Simulation summary

Formula	Symmetry	Functional	Computed band gap [eV]
rubidium silver sulfide RbAgS	No. 129	HSE06	1.66
sodium mercury phosphide NaHgP	No. 194	HSE06	0.00
Zr₂TiO₃S₃	No. 157	HSE06	2.16
cesium rubidium chromium bromide CsRbCr₂Br₆	No. 9	r²SCAN+rVV10	0.85